Simulation summary

* clean Ge(100)-p(2×2) buckled-dimer surface after addition of 1.6 O atoms per nm², recoil ejection of O from the surface, 1.28 nm² slab at 0 K, O launched along the outward normal from 0.10 Å below the top atom, 2 bonds to substrate Ge: PBEsol on r2SCAN geometries (remark: the same calculation in r2SCAN missed its lab check on differences between elements' cohesive energies) frozen-atom removal energy (to take neutral O far away with every atom frozen) 6.53 eV
* bare amorphous InGaZnO4, recoil ejection of Zn from the surface, kick along the outward normal to the Zn atom, which has 3 Zn-O bonds to the surface and lies 1.55 Å below the highest atom, 1.16 nm² cell at 0 K: r2SCAN (remark: not checked against measurements; a learned potential made the glass) frozen-atom removal energy (to take neutral Zn far away with every atom frozen) 6.97 eV
* rearranged form of bare monoclinic HfO2(001), then modified (added HCl: 11.4 per nm²), recoil ejection of H2O from the surface, H2O launched as a whole along the outward normal, its O having 1 bond to surface Hf and lying 2.31 Å below the outermost atom, 1.06 nm² surface cell, T = 0 K: RPBE on r2SCAN geometries (remark: not checked against measurements) frozen-atom removal energy (to take neutral H2O far away with every atom frozen) 1.13 eV
* fluorinated α-Al2O3(0001), with 15.3 bridging F per nm², recoil ejection of F from the surface, kick 25° from the outward normal at a random open azimuth to the F atom, which has 2 F-Al bonds to the surface and is outermost, 1.37 nm² cell at 0 K: PBEsol on r2SCAN geometries (remark: not checked against measurements) frozen-atom removal energy (to take neutral F far away with every atom frozen) 7.97 eV
* initially bare TiN(100) surface with N replaced by 3 F (2.8 per nm²), recoil ejection of F from the surface, 0.71 nm² slab at 0 K, F launched along the outward normal from 2.13 Å below the top atom, 4 bonds to substrate Ti: r2SCAN+rVV10 on r2SCAN geometries (remark: not checked against measurements) frozen-atom removal energy (to take neutral F far away with every atom frozen) 6.28 eV
* AlN (0001) bearing three F atoms for each four Al atoms of the top layer, recoil ejection of AlF from the surface, whole AlF group kicked away from the surface along its normal, ligands shared with neighbours included, 3 Al-N and 1 F-Al surface bonds, Al 1.81 Å below the topmost atom, 1.00 nm² slab cell at 0 K: RPBE on r2SCAN geometries (remark: not checked against measurements) frozen-atom removal energy (to take neutral AlF far away with every atom frozen) 8.50 eV
* clean Cu(100) surface, recoil ejection of Cu from the surface, kick 50° from the outward normal at a random open azimuth to the outermost Cu, which has 8 Cu–Cu bonds to the surface, 1.01 nm² cell at 0 K: r2SCAN+rVV10 on r2SCAN geometries (remark: the same calculation in r2SCAN missed its lab check on differences between elements' cohesive energies) frozen-atom removal energy (to take neutral Cu far away with every atom frozen) 4.80 eV
* H-terminated Si(111) (initially one H per surface Si) with 2.6 H atoms per nm² replaced by I, recoil ejection of SiI from the surface, 1.15 nm² cell, 0 K, initial velocity along the outward normal given to the whole SiI unit, which is anchored by 3 Si-Si bonds and whose Si sits 2.48 Å below the top atom: r2SCAN (remark: this method missed its lab check on differences between elements' cohesive energies) frozen-atom removal energy (to take neutral SiI far away with every atom frozen) 6.32 eV
* fluorinated wurtzite ZnO(0001), with 5.6 bridging F per nm², recoil ejection of O from the surface, 1.08 nm² slab at 0 K, O launched along the outward normal from 1.69 Å below the top atom, 4 bonds to substrate Zn: PBEsol on r2SCAN geometries (remark: not checked against measurements) frozen-atom removal energy (to take neutral O far away with every atom frozen) 7.08 eV
* one-layer MoS2 bearing 2.9 added Cl atoms per nm², recoil ejection of Cl from the surface, 1.40 nm² slab at 0 K, outermost Cl launched along the outward normal, 1 bond to substrate Mo: HSE06 on r2SCAN geometries (remark: not checked against measurements) frozen-atom removal energy (to take neutral Cl far away with every atom frozen) 3.02 eV
* initially bare W(110), then modified (added Cl: 1.2 per nm²), recoil ejection of WCl from the surface, kick along the outward normal to the group WCl as a whole with ligands that it shared with its neighbours, which has 10 W-W and 2 Cl-W bonds to the surface and whose W lies 1.91 Å below the highest atom, 0.85 nm² cell at 0 K: r2SCAN (remark: this method missed its lab check on differences between elements' cohesive energies) frozen-atom removal energy (to take neutral WCl far away with every atom frozen) 10.79 eV
* reconstructed amorphous SiO2 with OH, plus 1.4 HCl per nm², recoil ejection of SiCl(OH) from the surface, outward momentum normal to the surface imparted to the entire SiCl(OH) moiety, attached via 2 Si–O bonds with its Si lying 2.65 Å beneath the topmost atom, 1.45 nm² simulation cell, 0 K: RPBE on r2SCAN geometries (remark: not checked against measurements; a learned potential made the glass) frozen-atom removal energy (to take neutral SiCl(OH) far away with every atom frozen) 9.83 eV
* O/Ru(10-10) at a coverage of 8.7 atoms/nm², recoil ejection of O from the surface, outward normal impulse on an outermost oxygen atom bound to the surface via 3 ruthenium neighbors, 0.92 nm² simulation cell at 0 K: RPBE on r2SCAN geometries (remark: the same calculation in r2SCAN missed its lab check on differences between elements' cohesive energies) frozen-atom removal energy (to take neutral O far away with every atom frozen) 5.06 eV
* N/Mo(110) at a coverage of 10.7 atoms/nm², recoil ejection of N from the surface, 0.84 nm² slab at 0 K, N launched along the outward normal from 0.33 Å below the top atom, 3 bonds to substrate Mo: r2SCAN (remark: this method missed its lab check on differences between elements' cohesive energies) frozen-atom removal energy (to take neutral N far away with every atom frozen) 7.07 eV
* initially bare Al(111), then modified (added O: 7.3 per nm²), recoil ejection of Al from the surface, kick along the outward normal to the Al atom, which has 8 Al-Al and 2 Al-O bonds to the surface and lies 0.70 Å below the highest atom, 0.83 nm² cell at 0 K: PBEsol on r2SCAN geometries (remark: the same calculation in r2SCAN missed its lab check on differences between elements' cohesive energies) frozen-atom removal energy (to take neutral Al far away with every atom frozen) 6.33 eV
* initially bare cubic TaN(100), then modified (N replaced by O: 5.2 per nm²), recoil ejection of O from the surface, outward normal impulse on an outermost oxygen atom bound to the surface via 2 tantalum neighbors, 0.77 nm² simulation cell at 0 K: RPBE on r2SCAN geometries (remark: not checked against measurements) frozen-atom removal energy (to take neutral O far away with every atom frozen) 7.78 eV
* bare Cu2O(111), recoil ejection of O from the surface, kick along the outward normal to the O atom, which has 4 O-Cu bonds to the surface and lies 1.14 Å below the highest atom, 1.24 nm² cell at 0 K: RPBE on r2SCAN geometries (remark: not checked against measurements) frozen-atom removal energy (to take neutral O far away with every atom frozen) 5.68 eV
* clean rutile TiO2(110) surface, recoil ejection of O from the surface, outward normal impulse on an outermost oxygen atom bound to the surface via 2 titanium neighbors, 1.15 nm² simulation cell at 0 K: r2SCAN+rVV10 on r2SCAN geometries (remark: not checked against measurements) frozen-atom removal energy (to take neutral O far away with every atom frozen) 8.27 eV
* amorphous Si3N4 bearing NH2 and NH, reconstructed and then loaded with 3.4 HCl per square nanometre, recoil ejection of SiCl(NH2) from the surface, outward momentum normal to the surface imparted to the entire SiCl(NH2) moiety, attached via 2 Si–N bonds with its Si lying 1.89 Å beneath the topmost atom, 1.16 nm² simulation cell, 0 K: RPBE on r2SCAN geometries (remark: not checked against measurements; a learned potential made the glass) frozen-atom removal energy (to take neutral SiCl(NH2) far away with every atom frozen) 6.65 eV